1. amorphous SiO₂ surface with OH at an areal density of 4.1 nm⁻², C atom (in C6H16HfN2; bonded to 3 H and C; one of 2 alike) of the adsorbed product of the step O-H* + O-Hf(NEtMe)3* → (O)2Hf(NEtMe)2* + HNEtMe (earlier: Hf(NEtMe)4 binds at O-H and loses NEtMe as HNEtMe), coverage 0.69 per nm²: r2SCAN ΔSCF on r2SCAN+rVV10 geometries (remark: not checked against measurements; one small patch, and a learned potential made the glass; the surface is metastable, as it has a lower form; the product may have lower forms) core-level C 1s binding-energy shift (relative to C bonded to 3 H and C in gaseous Hf(NEtMe)4) -0.29 eV, initial-state part of the C 1s shift (relative to C bonded to 3 H and C in gaseous Hf(NEtMe)4) 0.30 eV, final-state (screening) part of the C 1s shift (relative to C bonded to 3 H and C in gaseous Hf(NEtMe)4) -0.59 eV